First-principles data

Compound & System & Theory & Remark & Result \\
\hline
amorphous Ga-Zn oxide (Ga:Zn = 1:1) & O atom (bonded to 2 Ga and 1 Zn; 2.61 Å from the defect) at an O vacancy holding one H (charge +1; as H on metal; the missing O was bonded to 1 Ga and 3 Zn; nearest metals Zn at 2.0 Å, Zn at 2.0 Å, Ga at 2.1 Å, Zn at 2.1 Å and Ga at 3.2 Å) & LAK on r2SCAN geometries & such values missed their lab check; a learned potential made the glass & ¹⁷O quadrupolar coupling constant C_Q 5.32 MHz \\
a-InGaZnO4 & O atom (bonded to 2 In, 1 Ga and 1 Zn; 2.74 Å from the defect) at an O vacancy (charge +2; the missing O was bonded to 2 In and 2 Ga; nearest metals In at 2.2 Å, Ga at 2.3 Å, Ga at 2.4 Å, In at 2.7 Å and Ga at 3.3 Å) & r²SCAN & such values missed their lab check; a learned potential made the glass & ¹⁷O quadrupolar coupling constant C_Q 1.28 MHz; asymmetry ηQ of the quadrupole coupling tensor 0.69 \\
a-InGaO (In:Ga = 1:2) & O atom (bonded to 3 Ga at 1.89 to 1.96 Å), defect-free, quenched sample 4 & LAK on r2SCAN geometries & such values missed their lab check; a learned potential made the glass & ¹⁷O quadrupolar coupling constant C_Q 5.56 MHz \\
a-In–Ga–Zn–O with cation ratio In:Ga:Zn = 1:2:1 & O atom (bonded to 2 Ga and 1 Zn; 2.89 Å from the defect) at an O vacancy (charge 0; the missing O was bonded to 1 In and 2 Ga; nearest metals Ga at 1.4 Å, Ga at 1.5 Å, In at 3.3 Å, In at 3.4 Å and Ga at 3.5 Å) & HSE06 on r2SCAN geometries & such values missed their lab check; a learned potential made the glass; includes a lasting rearrangement of the glass & ¹⁷O quadrupolar coupling constant C_Q 5.65 MHz \\